{"compound": "the first transition state in the aqueous cleavage of the Nb-O bond of NbO(OH)2-ONbO(OH)2 (a cluster model of Nb2O5) by HF2⁻", "system": "3 further explicit waters, etchant at 1 mol/L, a path on which the metal first binds the new group; at this point: Nb-F forms and H transfer", "method": "ωB97M-V/SMD//B3LYP-D4", "Nb-O Wiberg bond order (bond to the leaving group)": 0.84}